Simulation summary

Cs₂LiAlCl₆ in No. 225, under 1.5 GPa by GGA-PBEsol -> lowest zone-center optical phonon frequency (negative if imaginary) 63.80 1/cm, ε_∞ (isotropic average) 3.243, static refractive index n(0) averaged over directions 1.801, double refraction (n_e − n_o) 0.000
Sc2IrCu in Fm-3m, +2.4% biaxial strain in the (110) plane by HSE -> lowest zone-center optical phonon frequency (negative if imaginary) 88.49 1/cm
ScZrTi₂Bi₂ in No. 107 by r²SCAN -> lowest zone-center optical phonon frequency (negative if imaginary) 71.33 1/cm
Al₄NP₂As in No. 6 by PET-MAD-S 1.6 (machine-learned potential) -> lowest zone-center optical phonon frequency (negative if imaginary) 103.0 1/cm
Pd₅SnSe₂ in No. 139, under biaxial strain of -3% in the (001) plane by r2SCAN+D3(BJ) -> lowest zone-center optical phonon frequency (negative if imaginary) 64.75 1/cm
Ba₂SrAg in No. 99 by GGA-PBEsol -> lowest zone-center optical phonon frequency (negative if imaginary) 35.59 1/cm, phonon-limited in-plane resistivity ρ_ab at 300 K 61.12 μΩ cm, c-axis resistivity due to electron-phonon scattering at 300 K 61.92 μΩ cm, electron-phonon coupling strength λ 0.397, average distance an electron travels between collisions at 300 K 5.407 nm
Ge₂SiN₄ in No. 74, under biaxial strain of -2.25% in the (001) plane by GGA-PBEsol -> lowest zone-center optical phonon frequency (negative if imaginary) 166.8 1/cm, average κ_L at 300 K 65.69 W m⁻¹ K⁻¹, isotopically pure lattice thermal conductivity κ_pure at 300 K, averaged over x, y and z 71.05 W m⁻¹ K⁻¹
GeAsSe in Pnna, +1.5% uniaxial strain along [010] by rVV10 -> lowest zone-center optical phonon frequency (negative if imaginary) 23.24 1/cm
Y₃CuO₆ in No. 2 by MACE-MPA-0 (machine-learned potential) -> lowest zone-center optical phonon frequency (negative if imaginary) 82.85 1/cm
CdGe₂Br₆ in No. 12 by r2SCAN+rVV10 -> lowest zone-center optical phonon frequency (negative if imaginary) -25.51 1/cm
Ag₂Ga₂STe₃ in No. 5, under 3 GPa by PET-MAD-S 1.6 (machine-learned potential) -> lowest zone-center optical phonon frequency (negative if imaginary) 31.20 1/cm
YAuO2 in R-3m by r2SCAN+D3(BJ)-ATM -> lowest zone-center optical phonon frequency (negative if imaginary) 96.07 1/cm, ε_∞ (isotropic average) 5.149, static refractive index n(0) averaged over directions 2.269, double refraction (n_e − n_o) -0.115